DFT results

PBEsol gives monoclinic O3SrTc (110) in No. 12 (10.4 Å film) a valence band maximum below the vacuum level of 3.71 eV. HSE06 predicts that the (010) surface of InGa2PSb2 in Cm (6.4 Å film) has a valence band maximum below the vacuum level of 5.13 eV.